Calculated properties

YSc3AlN5 (Cm), neutral Y-on-Sc antisite (site 1 of 3), 30-atom cell by PBE0 → calculated widest gap near the Fermi level 1.949 eV, calculated gap between filled and empty levels 1.949 eV
HfZrN2 (P4/mmm), Na substituting for Hf, 1 in 8 by DFT (PBE) → substitution energy 1.8 eV